Simulation summary

r2SCAN meta-GGA predicts that ScGaTi2Sn2Nb2O16(10-1) surface in P2 (remark: perhaps lowered by a distortion) has a surface energy of 1.31 J/m2.
r2SCAN meta-GGA predicts that Sc8O7N(311) surface in Fm-3m has a surface energy of 1.37 J/m2.